DFT results

Compound, Space group, Case, Method, Result
TiPtSi, "Pnma, no. 62", "(010) surface plane, 3.8 Å thick", MACE-MPA-0+D3(BJ) (machine-learned potential), surface energy σ 2.7 J/m²
AgAl6, "R-3, no. 148", "(11-20) surface plane, 3.8 Å thick", revPBE, N(E) within ~0.2 eV of EF 0.368 states/eV per atom
FeCo5, P-6m2, -, DFT (PBEsol), lattice parameter along the a axis 2.458 angstrom; lattice constant c 12.06 angstrom
Ge3Si3N8, "R3, no. 146", "Ga-for-Ge substitution, sublattice concentration 1/6", HSE06 hybrid DFT, calculated widest band gap in the vicinity of the Fermi level 4.130 eV; calculated HOMO-LUMO gap 0.000 eV; net magnetic moment of the simulation cell (spin only) 1 μB; largest local magnetic moment (spin contribution) 0.175 μB